First-principles data

With vdW-DF2, we obtain for Se substituting for Cu (site 2 of 2) in kesterite Cu2ZnGeS4 in I-4 (1 in 8) (remark: doubtful: it includes the strain energy of another functional's geometry) an energy of substitution of 2.72 eV.

With r2SCAN+rVV10, we obtain for Au substituting for Rh (next to 4 Rh, 8 Ti and 2 V) in Ti6VRh5 in C2/m (1 in 15) an energy of substitution of 1.48 eV.

Calculations on an isolated sheet of Mo3S3SeTe2 in Cm, #8 (2-layer slab) with HSE12s (remark: doubtful) yield a me* of 0.68 m_e.

With DFT-r2SCAN, we obtain for intermetallic Au6In5Bi in R32, #155 a calculated band gap of 0.00 eV.